ilmenite-type nickel titanium trioxide (0001) surface, 9.2 Å film; PBEsol+U; ionization energy: 5.76 eV
rhombohedral lithium gallium diselenide (11-20) surface (space group R3m, no. 160), 8.1 Å film; r2SCAN+D3(BJ); ionization energy: 6.04 eV
CrI3, sheet; WC; ionization energy: 5.66 eV
chalcopyrite ZnSiP2 (space group I-42d), (110) surface, 3.8 Å film; DFT (PBEsol); ionization energy: 5.86 eV
tetragonal SnSiO<sub>4</sub> (110) surface (space group I4<sub>1</sub>/amd, no. 141), 4.6 Å film; PBE+D3(BJ); ionization energy: 7.88 eV
trigonal copper gallium aluminum oxide Cu<sub>2</sub>GaAlO<sub>4</sub> (11-20) surface (space group P-3m1, no. 164), 7.4 Å film; HSE06 hybrid DFT; ionization energy: 5.65 eV
beta-copper aluminum dioxide (100) surface, 5.2 Å film; PBEsol+U; ionization energy: 5.12 eV
antifluorite Rb2S (space group Fm-3m), (111) surface, 9.0 Å film; DFT (PBE); ionization energy: 2.88 eV